First-principles data

Q: What does DFT (PBEsol) give for N incorporated on the H sublattice (NH) (1-fold site) in Ca4Rh3H12 (space group Im-3m, cubic) (substituted fraction x = 1/24) (remark: doubtful)?
A: The mean density of states in a window of roughly ±0.4 eV centred on EF is 0.100 states/eV per atom.